DFT results

- NaCaBiF6 (#143): r²SCAN ρ 5.56 g/cm^3, signed distance to the hull of all other phases (positive above) -13 meV per atom, crystal binding energy relative to isolated atoms 4.45 eV atom⁻¹
- Ti3AuN (#63): GGA-PBEsol ρ 8.53 g/cm^3, electronic density of states at the Fermi level N(EF) 0.74 per eV per atom
- LiTaN2 (#166): r²SCAN ρ 8.61 g/cm^3, signed distance to the hull of all other phases (positive above) 47 meV per atom, crystal binding energy relative to isolated atoms 6.01 eV atom⁻¹
- KAuI3 (C2/m): r²SCAN+rVV10 ρ 5.31 g/cm^3, signed distance to the hull of all other phases (positive above) 10 meV per atom, crystal binding energy relative to isolated atoms 2.54 eV atom⁻¹
- NiPtGe (#189): r²SCAN ρ 13.35 g/cm^3, signed distance to the hull of all other phases (positive above) 29 meV per atom, crystal binding energy relative to isolated atoms 5.08 eV atom⁻¹, electronic density of states at the Fermi level N(EF) 0.25 per eV per atom
- monoclinic LiBO2, no spin: r²SCAN+rVV10 ρ 2.27 g/cm^3, crystal binding energy relative to isolated atoms 5.97 eV atom⁻¹ [expt.: LiBO2 (P21/c): density 2.18 g/cm³]
- TlAuS (#62): r²SCAN+rVV10 ρ 10.11 g/cm^3, signed distance to the hull of all other phases (positive above) 122 meV per atom, crystal binding energy relative to isolated atoms 3.27 eV atom⁻¹
- Ni2MnTeO6 (#146): r²SCAN+U ρ 6.06 g/cm^3, signed distance to the hull of all other phases (positive above) 17 meV per atom
- TaVMn (#74): GGA-PBE ρ 11.21 g/cm^3, signed distance to the hull of all other phases (positive above) 12 meV per atom, crystal binding energy relative to isolated atoms 6.04 eV atom⁻¹, electronic density of states at the Fermi level N(EF) 0.72 per eV per atom
- Cu2MnTe2 (#15): r²SCAN+rVV10 ρ 6.28 g/cm^3, signed distance to the hull of all other phases (positive above) 25 meV per atom, crystal binding energy relative to isolated atoms 3.58 eV atom⁻¹
- AgBiOI2 (#129): r²SCAN+rVV10 ρ 7.46 g/cm^3, signed distance to the hull of all other phases (positive above) 23 meV per atom, crystal binding energy relative to isolated atoms 3.04 eV atom⁻¹
- Fe2VGe (#225): r²SCAN ρ 8.22 g/cm^3, signed distance to the hull of all other phases (positive above) 57 meV per atom, crystal binding energy relative to isolated atoms 4.61 eV atom⁻¹, electronic density of states at the Fermi level N(EF) 0.34 per eV per atom
- LiRh2B2 (#70): r²SCAN ρ 5.80 g/cm^3, signed distance to the hull of all other phases (positive above) 129 meV per atom, crystal binding energy relative to isolated atoms 5.32 eV atom⁻¹, electronic density of states at the Fermi level N(EF) 0.18 per eV per atom
- BaV2F6 (#193): r²SCAN ρ 4.05 g/cm^3, signed distance to the hull of all other phases (positive above) 28 meV per atom, crystal binding energy relative to isolated atoms 5.26 eV atom⁻¹
- TcCl4 (#61): r²SCAN+rVV10 ρ 3.28 g/cm^3, signed distance to the hull of all other phases (positive above) -167 meV per atom, crystal binding energy relative to isolated atoms 3.42 eV atom⁻¹ [expt.: density 3.3 g/cm³]
- Ba4CoRe2O12 (R-3m): r²SCAN ρ 7.46 g/cm^3, signed distance to the hull of all other phases (positive above) -51 meV per atom, crystal binding energy relative to isolated atoms 5.74 eV atom⁻¹